Calculated properties

vdW-DF-C09 run on lithium tin carbide (Li₃SnC₂) (space group Imm2) finished: mean atomic volume = 17 Å3/atom